HfO₂:Na (Pca2₁, 6.25% cation-site substitution, 4.69% of O sites vacant for charge balance), σ = 0, Hf₃₀Na₂O₆₁ SQS (one configuration), homogeneous P reversal through P4_2/nmc by HSE06 on r²SCAN+rVV10 geometries (remark: the tetragonal structure is distorted) → theoretical E_gap (at the transition state) 5.71 eV
a single Os adatom at a B step (with a triangular microfacet) of Os(0001) by transition-state theory on PBEsol with r²SCAN+rVV10's prefactor (remark: the same calculation in r2SCAN+rVV10 missed its lab check on barriers) → k_edge per path for hopping along the step foot (T = 25 °C) 1.6e-06 s⁻¹, k_edge per path for hopping along the step foot (T = 100 °C) 0.0060 s⁻¹, k_edge per path for hopping along the step foot (T = 250 °C) 70 s⁻¹, k_edge per path for hopping along the step foot (T = 400 °C) 12000 s⁻¹
Si(100)-(2×1), with one OH and one H on each dimer, and every OH on the same side of the row, C atom (bonded to 2 H, N and C; one of 4 alike) of intact adsorbed Hf(NEtMe)4, coverage 0.42 per nm² by PBEsol ΔSCF on r²SCAN+rVV10 geometries (remark: not checked against measurements; the surface is metastable, as it has a lower form; at best metastable, as a reacted form is lower) → C 1s core-level shift with respect to C bound to 2 H, N and C in gaseous TEMAH -0.75 eV
the reaction Sc(Me-amd)Cp2* → ScCp2* + Me-amd* on Al/Sc-terminated Al3Sc(111) precovered with 6.9 H per nm², 2.03 nm² cell, Me-amd: N,N'-dimethylacetamidinate by rev-vdW-DF2 (remark: this method missed its lab check on clean surfaces' barriers; the search may have missed a lower arrangement of the layer; only an estimate, as no saddle converged; further bonds break past the saddle) → energy barrier for the surface reaction from the adsorbed initial state 1.09 eV
amorphous In-Ga oxide (In:Ga = 3:1), O atom (of a hydroxyl; neighbours In at 2.24 Å (which has 6 O), In at 2.40 Å (6 O), In at 2.47 Å (6 O); H at 0.977 Å; 0.98 Å from the defect) at interstitial H (charge +1; as a hydroxyl; nearest metals In at 2.4 Å, In at 2.6 Å, In at 2.6 Å, In at 2.8 Å and In at 2.9 Å) by r2SCAN meta-GGA (remark: not checked against measurements; a learned potential made the glass; without the cell's charged background, about 0.2 eV higher per unit of positive charge; with the core hole its sign may differ) → O 1s binding energy shift in the initial-state approximation, relative to the O mean in the pristine film 0.71 eV, ΔE_B(O 1s, initial state) with respect to the same site in the defect-free cell 1.01 eV
wurtzite BeO, substitutional lithium on the beryllium site next to substitutional fluorine on the oxygen site, charge state 0 by r2SCAN meta-GGA → mean QTAIM charge q(Be) of 2 atoms 3.4 Å from the centre of the defect 1.72 e
ferroelectric o-phase (Pca21) HfO₂ (111) layer between two grounded Ru (0001) contacts, abrupt-interface single-domain slab with 8 cation planes, film lattice imposed in plane on hcp Ru, zero of polarization at cubic fluorite by PBEsol on r²SCAN+rVV10 geometries (remark: the same calculation in r2SCAN+rVV10 missed its lab check; includes any change in the interface's bonding) → change in electron barrier height on polarisation reversal (pointing away from the electrode minus towards it) -0.22 eV
adlayer of vtms on Al/Cu-terminated η2-CuAl(001) (axes b < c < a), 1.48 nm² cell, vtms: vinyltrimethylsilane, SiC5H12 by optB88-vdW//rev-vdW-DF2 (remark: not checked against measurements; a forced packing, past saturation) → mean adsorption energy (per adsorbate, negative for favorable adsorption) at a surface density of 4.1 nm⁻² -0.21 eV
bond cleavage in Ta(CH₃O)(NH₂)* yielding Ta(CH₃O)(NH)* + H* on ε-TaN(101̄1) terminated by N atoms by RPBE//rev-vdW-DF2 (remark: the barrier may be too low, as DFT didn't follow the whole path) → energy barrier for the surface reaction from the adsorbed initial state 1.05 eV
an intermediate of the gas-phase ligand exchange In(CH3)3 + Al(N(CH3)2)3 → In(N(CH3)2)(CH3)2 + Al(N(CH3)2)2(CH3), singlet, with both the old and the new bonds by r²SCAN-D4//ωB97X-D3(BJ) (remark: not checked against measurements) → ΔH(298 K) relative to separated reactants -103.4 kJ mol⁻¹
GaP (F-43m) with Cd on 6.25% of the Ga sites (1.5×10²¹ cm⁻³), periodic array of neutral dopants, at the undoped r2SCAN lattice by r2SCAN meta-GGA (remark: not checked against measurements) → mean lattice strain Δa/a on cell relaxation 0.432 %, Δa/a per unit doping concentration 2.80 Å³, theoretical shift in band-gap energy when only the dopants' lattice strain is included 0.022 eV
monoclinic ZrO₂, substitutional titanium on the zirconium site next to substitutional carbon on the oxygen site, charge -1, spin 1/2, on the O site with 4 Zr at a mean 2.21 Å, about C1 symmetry, nucleus: O with 3 Zr at 2.10 to 2.23 Å and 1 Ti at 2.42 Å, 2.66 Å from the atom with the most spin by PBEsol on HSE06 geometries (remark: this charge is never the stable one) → ¹⁷O isotropic hyperfine coupling constant -13.0 MHz, ¹⁷O dipolar hyperfine coupling T (A∥ = a_iso + 2T) -4.38 MHz, ¹⁷O quadrupole coupling constant -1.20 MHz, atomic spin population (Voronoi partitioning) 0.030 electrons
Ga on Si's site near the interface of amorphous SiO2 on amorphous InGaZnO4, 1.3 Å into the amorphous SiO2 from interface 1, at a site bonded to 4 O by HSE06 hybrid DFT (remark: one site in one model; involves a charge at which the stack's own anions bond to each other; this method missed its lab check) → defect level (+1/-1) above E_V of a-InGaZnO₄ 0.85 eV, E_CBM(a-InGaZnO₄) − ε(+1/-1) 1.77 eV, defect level (+1/-1) above E_V of a-SiO₂ 1.31 eV, E_CBM(a-SiO₂) − ε(+1/-1) 6.16 eV
the reaction IrCl3* → IrCl2* + Cl* on Si-terminated IrSi(011) (axes b < a < c) precovered with 19.1 Ir per nm², 1.57 nm² cell by harmonic transition-state theory on rev-vdW-DF2 (remark: this method missed its lab check on clean surfaces' barriers; the surface itself rearranges; may be too fast, as any rise to the separated fragments isn't counted) → log10 of the reaction probability per gas-surface collision at 300 °C 0.0
(Ga, P) co-doped monoclinic Hf₀.₅Zr₀.₅O₂ (P21/c) with 6.25% Ga and 6.25% P on the cation sites, fully relaxed, single Hf₁₄Zr₁₄Ga₂P₂O₆₄ SQS by r²SCAN+rVV10 → mean Bader charge on Ga atoms 2.02 e, mean Bader charge on Hf atoms 2.73 e, mean Bader charge on Zr atoms 2.68 e, mean Bader charge on P atoms 3.86 e, mean Bader charge on O atoms -1.37 e
single Zr_N substitution 2.1 Å below the (100) surface of TiN, zirconium relaxes away from the ideal site by rev-vdW-DF2 (remark: this method missed its lab check on pure metals; metastable, as a structure with a displaced host atom lies over 1 eV lower) → replacement energy of N by Zr, with solid Zr as the Zr source and gaseous NH₃ minus 3/2 H₂ as the N reservoir 11.54 eV, energy change on moving the impurity to this site from an equivalent site 4.3 Å below the surface 0.44 eV